Computed values

## Li<sub>4</sub>Ge<sub>5</sub>O<sub>12</sub> in P-1, no. 2
r2SCAN meta-GGA results
formation energy per atom: -2.00 eV/atom

## ordered SnTe<sub>0.25</sub>S<sub>0.75</sub> in Pm, no. 6
r2SCAN+rVV10 results
formation energy per atom: -0.44 eV/atom

## Zr15N16 in P-1, interstitial Ne
r2SCAN meta-GGA results
binding energy E<sub>b</sub> of one inserted Ne atom: -1.59 eV
ΔV on adding one Ne atom: 4.4 Å³
change in the cell's net magnetic moment due to a single neon interstitial: 0.00 μ_B

## Li4Mo3O8 in C2
r2SCAN+U+rVV10 results
modulus of rigidity: 30 GPa
Young's modulus E: 79 GPa